First-principles data

compound; case; theory; remark; result
amorphous HfO2 with 6.7×10¹⁴ OH/cm²; "reaction O-H* + Hf(MeCp)2Me(OMe) → O-Hf(MeCp)2(OMe)* + CH4 (Hf(MeCp)2Me(OMe) = methoxo(methyl)bis(methylcyclopentadienyl)hafnium) at a full inhibitor layer of ethanol (bound by EtOH + OH* → C2H5O* + H2O; 5.9 per nm²), less one molecule per cell,, surface cell area 1.19 nm²"; r2SCAN+rVV10; "a spectator ligand has slipped on or left its metal; one patch of a glass that a learned potential made"; "Bader atomic charge of the O atom taking part in the reaction, at the transition state -1.36 e; Bader atomic charge of the H atom taking part in the reaction, at the transition state 0.51 e; Bader atomic charge of the Hf atom taking part in the reaction, at the transition state 2.38 e; Bader atomic charge of the C atom taking part in the reaction, at the transition state -0.58 e"
amorphous Ta2O5 with 4.7 OH/nm² after ruthenocene reacts as O-H* + RuCp2 → O-Ru(C5H5)* + CpH; reaction Ru(C5H5)* + H2 → RuH(C5H5)* + H* (with that H on an atom that held the fragment), surface cell area 1.27 nm²; r2SCAN+rVV10; "one patch of a glass that a learned potential made; the slab has a lower form"; "H–O separation at the saddle point for the bond that forms 1.15 Å; Ru–H separation at the saddle point for the bond that forms 1.71 Å; transition-state distance of the cleaved H-H bond 1.18 Å; TS imaginary frequency (lower bound) 811 cm⁻¹; ZPE(TS) − ZPE(separated reactants) 0.09 eV"
bare W(110); "reaction Hf(NMe2)4 → Hf(NMe2)3* + NMe2* (Hf(NMe2)4 = tetrakis(dimethylamido)hafnium) at a full inhibitor layer of pentanenitrile (bound by BuCN → C5H8N* + ½ H2; 2.7 per nm²), 1.48 nm² cell, gas at 10 Pa"; transition-state theory on rev-vdW-DF2//r2SCAN+rVV10; "not checked against measurements; with estimated vibrations"; log k (base 10, k in s⁻¹) for the surface reaction from the adsorbed state at 250 °C -10.2
bare Ru(10-10) versus amorphous HfO2 with 6.7 OH per nm²; initial uptake of tetrakis(dimethylamido)hafnium with no inhibitor, precursor at 10 Pa; transition-state theory on optB88-vdW//r2SCAN+rVV10 (no better than guessing on published processes); "r2SCAN+rVV10 missed its lab check on sticking probabilities; first steps on ideal surfaces, not a film's selectivity; one patch of a glass that a learned potential made; this approach missed its lab check on selectivity; uptake on Ru(10-10) may be too high"; "orders of magnitude by which uptake on Ru(10-10) is faster than on HfO2 at 150 °C 0.0; orders of magnitude by which uptake on Ru(10-10) is faster than on HfO2 at 250 °C 0.0; orders of magnitude by which uptake on Ru(10-10) is faster than on HfO2 at 350 °C 0.0"
amorphous InGaZnO4 with 6.9×10¹⁴ OH/cm²; "reaction [C6H6N]* + Ru(tmm)(CO)3 → [C6H6N]Ru(tmm)(CO)2* + CO (Ru(tmm)(CO)3 = tricarbonyl(trimethylenemethane)ruthenium) at a full inhibitor layer of aniline (bound by aniline + OH* → C6H6N* + H2O; 4.3 per nm²), less one molecule per cell,, surface cell area 1.16 nm²"; HSE06-D3(BJ)//r2SCAN+rVV10; "not checked against measurements; a higher saddle may lie on the way; a spectator ligand has slipped on or left its metal; one patch of a glass that a learned potential made; the slab has a lower form"; "ETS − E(separated reactants) 2.65 eV; activation barrier relative to the adsorbed state 3.36 eV"
bare TiN(100); "reaction Ru(cymene)(chd) → Ru(cymene)* + chd* (Ru(cymene)(chd) = (1,3-cyclohexadiene)(p-cymene)ruthenium) at a full inhibitor layer of butanethiol (bound by BuSH → C4H9S* + ½ H2; 5.6 per nm²), less one molecule per cell,, 1.78 nm² cell, gas at 10 Pa"; transition-state theory on optB88-vdW//r2SCAN+rVV10; "not checked against measurements; from a constrained structure, not a true saddle; the reference layer relaxed to a lower form; with estimated vibrations"; log k (base 10, k in s⁻¹) for the surface reaction from the adsorbed state at 250 °C -71.4
amorphous SiO2 with 4.1 OH per nm²; "reaction O-[C3H9Si]* + GaCl3 → O-GaCl2* + [C3H9Si]Cl at a full inhibitor layer of (dimethylamino)trimethylsilane (bound by SiMe3(NMe2) + H* → SiC3H9* + C2H7N; 2.8 per nm²), less one molecule per cell,, 1.45 nm² cell, gas at 10 Pa"; transition-state theory on ωB97M-V//r2SCAN+rVV10; "not checked against measurements; one patch of a glass that a learned potential made; the slab has a lower form; with estimated vibrations"; "common logarithm of the net per-site reaction rate in s⁻¹ at 150 °C, competition from other reactions ignored -5.5; common logarithm of the net per-site reaction rate in s⁻¹ at 250 °C, competition from other reactions ignored -4.4; common logarithm of the net per-site reaction rate in s⁻¹ at 350 °C, competition from other reactions ignored -3.8"
Si(100) (2×1) reconstructed surface with every dimer atom capped by one Cl; tricarbonyl(trimethylenemethane)ruthenium adsorbed, lateral cell area 1.18 nm², under 10 Pa of gas; transition-state theory on optB88-vdW//r2SCAN+rVV10; not checked against measurements; base-10 logarithm of the equilibrium fractional coverage of the intact adsorbate at 250 °C, without reactions -9.1